Simulation summary

compound, system, method, remark, "total energy difference, heaped or upright configuration minus flat-lying configuration [eV]"
"a 6-atom Zn cluster on TiN(111), with a full layer of F in the places of the next N", unreacted with the surface, RPBE, "the same calculation in r2SCAN+rVV10 missed its lab check; a larger cell may hold a lower, longer shape; an idealized termination", -0.30